amorphous InGaZnO4 of low density (4.75 g/cm³), Ga atom (bonded to 4 O; 3.32 Å from the defect) at an O vacancy (charge 0; the missing O was bonded to 1 In and 2 Zn; nearest metals In at 2.0 Å, Zn at 2.2 Å, Zn at 2.6 Å, Ga at 3.1 Å and Ga at 3.3 Å)
functional: LAK on r2SCAN geometries
remark: such values missed their lab check; a learned potential made the glass; includes a lasting rearrangement of the glass
quadrupole coupling C_Q of ⁷¹Ga: 18.5 MHz